Simulation summary

SrNiP2O7 (space group P2_1/c), (Ni_Sr + Sr_Ni) defect complex, charge: 0
functional: r2SCAN+U
formation energy of a close antisite pair: 2.37 eV

Ga27As26N (space group P1), As on Ga's site, site 1a at 0.26 0.52 0.93
functional: r2SCAN with HSE06 band edges
remark: further charges may be stable
0–0 transition energy for electron capture starting from charge state +2: 0.62 eV
relaxation energy for electron capture in charge state +2: 0.16 eV
average phonon energy for electron capture in charge state +2: 24 meV
lower bound on the Huang–Rhys factor S for electron capture in charge state +2: 6.8
classical ΔE_b for nonradiative electron capture at charge +2: 0.34 eV
PL peak position for radiative electron capture by the +2 charge state: 0.46 eV